Simulation summary

willemite-II Si3N4, under uniaxial strain of -1.5% in the [001] direction; GGA-PBE; strain energy per atom: 1.658 meV per atom; uniaxial stress (tension positive): -3.601 GPa
Sr2HfTiO6 (Pmm2), -3% biaxial strain in the (001) plane; SCAN (remark: doubtful); hole effective mass (harmonic mean over directions): 1.364 mₑ
α-CsPbBr3, +2% (111) biaxial strain; AM05; theoretical E_gap: 1.61 eV
hexagonal ordered W0.5Mo0.5SSe (P-6m2, hexagonal), under uniaxial strain of -0.5% in the [1-100] direction; PBE+D3(BJ); cell length a: 3.201 Å; length of lattice vector c: 12.41 Å; ρ: 7.545 g/cm³; avg. NN distance r_NN: 2.465 Å; distance from molybdenum to the closest atom in its first coordination shell: 2.410 Å; distance from molybdenum to the furthest atom in its first coordination sphere: 2.414 Å
monoclinic WGeSi (Cm, monoclinic); GGA-PBEsol; DOS near E_F (about ±0.4 eV): 0.198 states/eV per atom
Ru2CoSn (Fm-3m); MACE-MPA-0 (machine-learned potential); lowest ω_opt(Γ) (< 0 if imaginary): 125.2 cm⁻¹
alpha-Sn2P2O7, -1.5% (001) biaxial strain; DFT-LDA; strain energy per atom: 2.037 meV per atom; mean in-plane normal stress in the tension-positive convention: -1.570 GPa
orthorhombic InGaAlN3 (Cmc21, orthorhombic), +1% (010) biaxial strain; GGA-PBEsol; theoretical smallest direct gap: 1.351 eV